Simulation summary

Compound	System	Functional	Remark	Formation energy E_f with respect to gaseous CH4, H2O and H2 [eV]	Shift in adsorption energy vs. the clean surface (positive if weaker) [eV]
CH3CH2O adsorbed on Ru(0001) precovered with 2.9 PF3 per nm²	1.02 nm² cell	rev-vdW-DF2	this method missed its lab check on clean surfaces	0.64	-0.06